{"formula": "SrAg6F8", "sg": "#148", "case": "substitutional O impurity at the F site (O_F) (7-fold site), site fraction 1/24", "xc": "hybrid DFT (HSE06)", "calculated electronic gap between occupied and empty levels [eV]": 1.067, "total spin magnetic moment of the cell [μB]": 1, "maximum local spin moment [μB]": 0.400}
{"formula": "wurtz-stannite MgCu2SiSe4", "case": "substitutional Fe impurity at the Mg site (Fe_Mg), site fraction 1/8", "xc": "DFT (r2SCAN)", "total spin magnetic moment of the cell [μB]": 4, "maximum local spin moment [μB]": 3.372}
{"formula": "Sc3Zn4Si2", "sg": "P-62m", "case": "(10-10) surface, 22.2 Å film", "xc": "HISS", "calculated bandgap [eV]": 0.00}
{"formula": "SrCa8Sb6", "sg": "#148", "case": "substitutional Se impurity at the Sb site (Se_Sb), site fraction 1/12", "xc": "hybrid DFT (HSE06)", "calculated width of the largest electronic gap close to EF [eV]": 1.170, "calculated electronic gap between occupied and empty levels [eV]": 0.000}
{"formula": "Rh2AgGa2", "sg": "#127", "xc": "PET-MAD-S 1.6 (machine-learned potential)", "remark": "without LO-TO splitting", "highest optical phonon frequency at Γ [cm⁻¹]": 269}
{"formula": "Ta8Co", "sg": "I4/mmm", "case": "(110) surface, 13.5 Å film", "xc": "HISS", "remark": "doubtful: it includes the strain energy of another functional's geometry", "surface energy [J m⁻²]": 2.89}
{"formula": "WMoPd4", "sg": "P4/mmm", "xc": "DFT-PBEsol", "calculated bandgap [eV]": 0.00}
{"formula": "Pt4Pd5Ge4", "sg": "#87", "case": "(101) surface plane, 11.1 Å thick film", "xc": "DFT-PBEsol", "vacuum work function [eV]": 4.97}
{"formula": "MnFeAl2", "sg": "#119", "case": "(100) surface plane, 7.2 Å thick film", "xc": "DFT (r2SCAN)", "average DOS within approximately ±0.2 eV of the Fermi level [states/eV per atom]": 0.421, "spin polarization near EF [%]": -28.25, "maximum local spin moment [μB]": 3.754}
{"formula": "LaNiO3", "sg": "#74", "case": "neutral O vacancy (V_O) (5-fold site), 40-atom supercell, referenced to the pure elements", "xc": "r2SCAN+rVV10", "remark": "doubtful: it includes the strain energy of another functional's geometry", "formation energy E_f [eV]": 2.80}
{"formula": "CoAg2Al2", "sg": "#107", "case": "substitutional Cd impurity at the Al site (Cd_Al) (12-fold site), site fraction 1/10", "xc": "DFT (LDA)", "remark": "doubtful: it includes the strain energy of another functional's geometry", "energy of substitution [eV]": 0.21}
{"formula": "Cu6SnO8", "sg": "#225", "case": "neutral Cu vacancy (V_Cu), 30-atom supercell, referenced to the pure elements", "xc": "hybrid DFT (HSE06)", "remark": "doubtful: it includes the strain energy of another functional's geometry", "formation energy E_f [eV]": 1.45}